First-principles data

| Formula | Symmetry | lab value | Method | Result |
|---|---|---|---|---|
| monoclinic Cs3Rb2PuO6 | C2/m | - | r²SCAN | density-of-states mass of conduction electrons 11 m₀; effective density of states at the conduction band edge at 300 K 9.4e+20 cm⁻³; energy offset of the next same-spin conduction band 0.00 eV; absolute energy difference between the majority- and minority-spin conduction band edges 0.17 eV; hole effective mass mh* 2.9 m₀; density of states effective mass of holes 4.1 m₀ |
| triclinic Sr2B2O5 (distrontium diborate) | P-1 | - | r²SCAN + SOC | r2SCAN+SOC band gap 4.61 eV |
| Li4RhHfO6 | C2 | - | r²SCAN | E_f -2.27 eV/atom |
| trigonal YMgPt2Ga2 | P-3m1 | - | r²SCAN | DOS at EF 0.43 per eV per atom |
| Sr2HfTaO6 | Fm-3m | - | r²SCAN | shear modulus μ 90.6 GPa; E 234 GPa; Poisson's ratio σ 0.29; mass density 7.75 g/cm3; bulk modulus 186 GPa; universal anisotropic index 0.90 |
| tetragonal CaRh2Zn2B | P4/mmm | - | r²SCAN | spectral extent of optical hyperbolicity 0.00 eV; mean imaginary part of the interband dielectric function from 800 to 2500 nm 20 |
| orthorhombic KCeTeBr2 | Cmcm | - | r²SCAN+rVV10 shifted to the HSE06 gap | refractive index in the long-wavelength limit 2.01; ε∞ 4.05; index of refraction at 589 nm 2.12; long-wavelength birefringence 0.179; optical anisotropy Δn (589 nm) 0.255; absorption threshold for vertical transitions at α = 1 μm⁻¹ 2.89 eV |
| tetragonal Ba4ZrTi3O12 | I4mm | - | r²SCAN | me* in the ab plane 0.50 m₀; electron effective mass along c 8.3 m₀ |
| orthorhombic CsFe(HPO4)F2 | C2221 | - | r²SCAN+U | Fe-site Vzz -2.93 ×10²¹ V/m²; electric field gradient asymmetry η at the iron nucleus 0.39; H-site Vzz 2.77 ×10²¹ V/m²; electric field gradient asymmetry η at the hydrogen nucleus 0.12; magnitude of e²qQ/h at the H site 0.191 MHz; highest NQR transition frequency for H 0.149 MHz |
| tetragonal Mg2Pd2AgZn5 | P4/mbm | - | r²SCAN | Mg-site Vzz -2.44 ×10²¹ V/m²; electric field gradient asymmetry η at the magnesium nucleus 0.32; magnitude of e²qQ/h at the Mg site 11.7 MHz; highest NQR transition frequency for Mg 3.45 MHz; Pd-site Vzz 4.46 ×10²¹ V/m²; electric field gradient asymmetry η at the palladium nucleus 0.08 |
| orthorhombic YAgSnTe3 | Cmcm | - | r²SCAN+rVV10 | average Bader volume per Ag atom 21.5 Å³; average Bader volume per Y atom 16.4 Å³; average Bader volume per Sn atom 25.7 Å³; average Bader volume per Te atom 37.1 Å³ |
| trigonal Ta3V2W4 | P-3m1 | - | r²SCAN | product of resistivity and electron mean free path along the least favourable axis 8.89 ×10⁻¹⁶ Ω m² |
| monoclinic Zr2Te | C2/m | - | r²SCAN+rVV10 | mean imaginary part of the interband dielectric function from 800 to 2500 nm 29 |
| monoclinic C12H22BN | P21 | - | r²SCAN | electronic band gap at the r2SCAN level without SOC 6.76 eV |
| tetragonal BaCu9Sn4 | I4/mcm | - | r²SCAN | average Bader volume per Ba atom 25.0 Å³; average Bader volume per Cu atom 14.1 Å³; average Bader volume per Sn atom 20.9 Å³ |
| tetragonal MnFeTe2 | P-4m2 | - | r²SCAN+rVV10 | me* in the ab plane 3.3 m₀; electron effective mass along c 11 m₀ |
| orthorhombic SrFe2AsN | Cmcm | - | r²SCAN | DOS at EF 0.11 per eV per atom |
| monoclinic BaPdScTe3 | P21/m | - | r²SCAN+rVV10 | per-atom electron population of the occupied Te(5s) states 1.8; occupied Te 5s band center relative to the Fermi level -11.00 eV; per-atom electron population of the occupied Te(5p) states 4.8; occupied Te 5p band center relative to the Fermi level -2.61 eV |
| rhombohedral CsRbBi | R3m | - | r²SCAN+rVV10 | mh (∥ ab) 6.1 m₀; c-axis hole effective mass 1.3 m₀ |
| tetragonal Ni6AlSi | P4/mmm | - | r²SCAN | DOS at EF 0.66 per eV per atom |
| alpha-vanadia | Pmmn | cohesive energy 5.68 eV per atom (atomization enthalpy at 298 K, from measured heats, thermochemical cycle), density 3.35 g/cm³ (298 K) | r²SCAN+rVV10 | energy above the convex hull 13 meV/atom; energy of cohesion 5.94 eV/atom; mass density 3.50 g/cm3 |
| rhombohedral SrCaO2 | R-3m | - | r²SCAN | density-of-states mass of conduction electrons 1.3 m₀; effective density of states at the conduction band edge at 300 K 3.6e+19 cm⁻³; ΔE to next CB 3.32 eV; hole effective mass mh* 1.5 m₀; density of states effective mass of holes 2.8 m₀; valence band effective density of states Nv at 300 K 1.2e+20 cm⁻³ |
| Y4Ta2Si3C3 | C2/c | - | r²SCAN | PDOS(EF) of yttrium 4d orbitals per eV per atom of Y 0.51; PDOS(EF) of tantalum 5d orbitals per eV per atom of Ta 0.61; PDOS(EF) of silicon 3p orbitals per eV per atom of Si 0.21; PDOS(EF) of carbon 2p orbitals per eV per atom of C 0.098 |
| Rb3Mn2PdCl9 | P-3m1 | - | r²SCAN+U+rVV10 | distance between the nearest manganese and chlorine atoms 2.48 Å; distance between the nearest palladium and chlorine atoms 2.51 Å; distance between the nearest rubidium and chlorine atoms 3.52 Å |